Calculations on a thin (110)-oriented layer of AgSc (approximately 7 Å thick) with GGA-PBEsol yield a work function φ of 3.60 eV.
With GGA-PBEsol, we obtain for Bi incorporated on the Se sublattice (BiSe) in a sheet of WSSe (Bi doping level: 25%) (remark: doubtful) a work function φ of 4.47 eV.
With GGA-PBEsol, we obtain for Cd₂SSe (110) in P4/mmm (thickness t = 11.0 Å) a work function φ of 5.15 eV.
Calculations on CuCsCl₂Br (100) in Cmcm (thickness t = 10.8 Å) with GGA-PBEsol yield a work function φ of 5.44 eV.
With r²SCAN, we obtain for a thin (10-10)-oriented layer of ZrN (about 8 Å thick, with molybdenum in place of the outermost zirconium) (remark: doubtful) a work function φ of 3.74 eV.
Calculations on SnGaCo₂ (110) in P4/mmm (thickness t = 6.4 Å) with GGA-PBE yield a work function φ of 4.54 eV.
With r²SCAN, we obtain for a neutral S vacancy in a sheet of ZrS2 (under -0.75% of biaxial strain in its plane, 36-atom cell) a work function φ of 5.12 eV.
Calculations on a thin (010)-oriented layer of TiSi (approximately 7 Å thick) with GGA-PBEsol yield a work function φ of 4.03 eV.
With LDA, we obtain for orthorhombic NiMo₂B₂ (010) (thickness t = 9.0 Å) a work function φ of 5.41 eV.
With GGA-PBEsol, we obtain for AuIn₂Sb₃ (010) in Imm2 (thickness t = 7.0 Å) a work function φ of 4.82 eV.
Calculations on Al₃Ag (001) in C2/m (thickness t = 9.9 Å) with vdW-DF-cx yield a work function φ of 3.99 eV.
With GGA-PBE, we obtain for the (101) surface of CoNiSi4 in P4/mmm (12.4 Å film) a work function φ of 4.90 eV.
With GGA-PBEsol, we obtain for MnLaAs (100) in P4/nmm (thickness t = 8.0 Å) a work function φ of 2.72 eV.
Calculations on the (110) surface of CsCl-type RuSi in Pm-3m (12.4 Å film) with GGA-PBE yield a work function φ of 5.11 eV.
With MS2, we obtain for PdTiSi₂ (010) in Pmc2₁ (thickness t = 9.5 Å) a work function φ of 4.73 eV.
With GGA-PBE, we obtain for a thin (010)-oriented layer of FeCo (t_film ≈ 10 Å, surface ∥ parent {110}_cubic) a work function φ of 4.91 eV.